DFT results

| crystal | symmetry | functional | result |
|---|---|---|---|
| Bi$_4$Ga$_5$In$_2$P$_3$ | R3m | r2SCAN+D4+SOC | average DOS within approximately ±0.4 eV of the Fermi level 0.076 states/eV per atom |
| LiPPd | F$\bar{4}$3m | DFT (PBEsol) | lowest zone-center optical phonon frequency (negative if imaginary) 242.1 1/cm; electron-phonon coupling parameter 0.665; average distance an electron travels between collisions at 300 K 5.140 nm |